Computed values

## Ir2CrGaO8 in Immm, no. 71
DFT (LDA) results
remark: doubtful: it includes the strain energy of another functional's geometry
energy of mixing ΔE_mix (reference states: IrGaO4 and IrCrO4, both in space group Cmmm): -5.677 meV atom⁻¹